Simulation summary

- orthorhombic tungsten monoboride, single-crystalline, specularity parameter p = 0, average over crystal orientations: RPBE + a Boltzmann size-effect model (remark: not checked against measurements; its bulk resistivity comes from a calculation that missed its lab check) resistivity of a 5 nm wide square wire at 295 K 30.0 μΩ·cm, resistivity of a 10 nm wide square wire at 295 K 22.3 μΩ·cm, resistivity of a 20 nm wide square wire at 295 K 18.5 μΩ·cm, resistivity of a 50 nm wide square wire at 295 K 16.4 μΩ·cm
- tetragonal PtCd (P4/mmm, no. 123), (101) surface orientation, [010] transport direction, no grain boundaries, purely diffuse surface scattering: r2SCAN + a Boltzmann size-effect model (remark: not checked against measurements; its bulk resistivity comes from a calculation that missed its lab check) resistivity of a 5 nm wide square wire at 295 K 36.2 μΩ·cm, resistivity of a 10 nm wide square wire at 295 K 20.6 μΩ·cm, resistivity of a 20 nm wide square wire at 295 K 12.4 μΩ·cm
- L12 Al3Lu, single-crystalline, specularity parameter p = 0, average over crystal orientations: RPBE + a Boltzmann size-effect model (remark: not checked against measurements; its bulk resistivity comes from a calculation that missed its lab check) resistivity of a 5 nm wide square wire at 295 K 33.6 μΩ·cm, resistivity of a 10 nm wide square wire at 295 K 21.4 μΩ·cm, resistivity of a 20 nm wide square wire at 295 K 15.1 μΩ·cm, resistivity of a 50 nm wide square wire at 295 K 11.4 μΩ·cm
- AlB2-type niobium diboride (P6/mmm, no. 191), single-crystalline, specularity parameter p = 0, average over crystal orientations: RPBE + a Boltzmann size-effect model (remark: not checked against measurements; its bulk resistivity comes from a calculation that missed its lab check) resistivity of a 5 nm wide square wire at 295 K 21.9 μΩ·cm, resistivity of a 10 nm wide square wire at 295 K 15.7 μΩ·cm, resistivity of a 20 nm wide square wire at 295 K 12.6 μΩ·cm, resistivity of a 50 nm wide square wire at 295 K 10.9 μΩ·cm
- LaPt (Cmcm), (101) top surface, current in that plane and perpendicular to [10-1], single crystal with fully diffuse surfaces: r2SCAN + a Boltzmann size-effect model (remark: not checked against measurements; its bulk resistivity comes from a calculation that missed its lab check) resistivity of a 5 nm wide square wire at 295 K 60.4 μΩ·cm, resistivity of a 10 nm wide square wire at 295 K 42.0 μΩ·cm, resistivity of a 20 nm wide square wire at 295 K 33.0 μΩ·cm
- B2 nickel monoaluminide (Pm-3m, no. 221), single-crystalline, specularity parameter p = 0, average over crystal orientations: RPBE + a Boltzmann size-effect model (remark: not checked against measurements; its bulk resistivity comes from a calculation that missed its lab check) resistivity of a 5 nm wide square wire at 295 K 22.1 μΩ·cm, resistivity of a 10 nm wide square wire at 295 K 14.3 μΩ·cm, resistivity of a 20 nm wide square wire at 295 K 10.2 μΩ·cm, resistivity of a 50 nm wide square wire at 295 K 7.67 μΩ·cm
- hexagonal SrNi3Ge2 (P63/mmc, no. 194), single-crystalline, specularity parameter p = 0, average over crystal orientations: PBEsol + a Boltzmann size-effect model (remark: not checked against measurements; its bulk resistivity comes from a calculation that missed its lab check) resistivity of a 5 nm wide square wire at 295 K 157 μΩ·cm, resistivity of a 10 nm wide square wire at 295 K 108 μΩ·cm, resistivity of a 20 nm wide square wire at 295 K 82.7 μΩ·cm, resistivity of a 50 nm wide square wire at 295 K 68.0 μΩ·cm
- tetragonal Al4Ca (I4/mmm, no. 139), monocrystalline with (001) top facet, current flow in the plane of that facet and normal to [100], zero surface specularity: r2SCAN + a Boltzmann size-effect model (remark: not checked against measurements; its bulk resistivity comes from a calculation that missed its lab check) resistivity of a 5 nm wide square wire at 295 K 43.7 μΩ·cm, resistivity of a 10 nm wide square wire at 295 K 30.6 μΩ·cm, resistivity of a 20 nm wide square wire at 295 K 24.0 μΩ·cm
- orthorhombic LuGe2 (Cmcm, no. 63), monocrystalline with (100) top facet, current flow in the plane of that facet and normal to [001], zero surface specularity: r2SCAN + a Boltzmann size-effect model (remark: not checked against measurements; its bulk resistivity comes from a calculation that missed its lab check) resistivity of a 5 nm wide square wire at 295 K 99.1 μΩ·cm, resistivity of a 10 nm wide square wire at 295 K 71.4 μΩ·cm, resistivity of a 20 nm wide square wire at 295 K 58.0 μΩ·cm
- Ag (silver), single-crystalline, specularity parameter p = 0, average over crystal orientations: PBEsol + a Boltzmann size-effect model (remark: not checked against measurements) resistivity of a 5 nm wide square wire at 295 K 18.0 μΩ·cm, resistivity of a 10 nm wide square wire at 295 K 9.83 μΩ·cm, resistivity of a 20 nm wide square wire at 295 K 5.71 μΩ·cm, resistivity of a 50 nm wide square wire at 295 K 3.20 μΩ·cm
- YAu2 (I4/mmm), (111) top surface, current in that plane and perpendicular to [1-10], single crystal with fully diffuse surfaces: r2SCAN + a Boltzmann size-effect model (remark: not checked against measurements; its bulk resistivity comes from a calculation that missed its lab check) resistivity of a 5 nm wide square wire at 295 K 33.7 μΩ·cm, resistivity of a 10 nm wide square wire at 295 K 21.5 μΩ·cm, resistivity of a 20 nm wide square wire at 295 K 15.3 μΩ·cm
- orthorhombic LaPd (Cmcm, no. 63), monocrystalline with (011) top facet, current flow in the plane of that facet and normal to [100], zero surface specularity: r2SCAN + a Boltzmann size-effect model (remark: not checked against measurements; its bulk resistivity comes from a calculation that missed its lab check) resistivity of a 5 nm wide square wire at 295 K 59.5 μΩ·cm, resistivity of a 10 nm wide square wire at 295 K 43.3 μΩ·cm, resistivity of a 20 nm wide square wire at 295 K 35.5 μΩ·cm